DFT results

Formula; Space group; Method; Transport spin polarisation P_t (negative for minority spin) [%]; Square root of the Fermi-surface average of v_F² [10⁵ m/s]; ρλ product [10⁻¹⁶ Ω m²]; Best-axis ρλ product [10⁻¹⁶ Ω m²]; Maximum plasma frequency over all directions [eV]
SrIn4PbTe2; Cmcm; r2SCAN+rVV10; 0.0; 9.32; 27.8; 18.6; 5.39